With DFT (LDA), we obtain for ordered MnSe₀.₅Te₀.₅ (P6̄m2) a mean Fermi velocity of 2.992 10⁵ m/s and a largest spin moment on one atom of 3.844 μB.
Calculations on PbGeNAs (P3m1) with DFT-PBE (remark: doubtful) yield a mean Fermi velocity of 9.698 10⁵ m/s.
Calculations on CaSnPb₂ (P4/mmm) with PBEsol+D3(BJ) (remark: doubtful) yield a mean Fermi velocity of 5.483 10⁵ m/s.
Calculations on SiPb (Pm-3m) with DFT-PBEsol (remark: doubtful) yield a mean Fermi velocity of 12.52 10⁵ m/s and an energy relative to the I-4m2 structure of 21.34 meV/atom.
With DFT-PBE, we obtain for MoZrN2 (P-6m2) a mean Fermi velocity of 2.576 10⁵ m/s, a shear modulus (Hill average) of 129.8 GPa, a Young's modulus (Hill average) of 337.3 GPa, an elastic constant C11 of 461.9 GPa, an elastic constant C12 of 176.1 GPa and an elastic constant C13 of 208.9 GPa.
Calculations on Cd₂Bi (P6/mmm) (at the lattice parameters of In₂Bi) with DFT-PBE (remark: doubtful) yield a mean Fermi velocity of 8.293 10⁵ m/s.
With DFT-PBEsol, we obtain for LiPb (P6̄m2) (remark: doubtful) a mean Fermi velocity of 11.19 10⁵ m/s.
With DFT-PBE, we obtain for YNbMo₂ (P2/m) (remark: doubtful) a mean Fermi velocity of 3.599 10⁵ m/s.
With DFT-r2SCAN, we obtain for NiAg₂ (Immm) a mean Fermi velocity of 5.126 10⁵ m/s.
Calculations on Zr₂CN (R3̄m) with LDA (VWN) yield a mean Fermi velocity of 8.186 10⁵ m/s.
With DFT-PBE, we obtain for B1 HoAs (under biaxial strain of +3% in the (110) plane, other dimensions fixed) (remark: not the ground state) a mean Fermi velocity of 0.307 10⁵ m/s and a largest spin moment on one atom of 3.715 μB.
Calculations on S (Pm3̄m) with PBEsol+SOC (remark: doubtful) yield a mean Fermi velocity of 14.99 10⁵ m/s.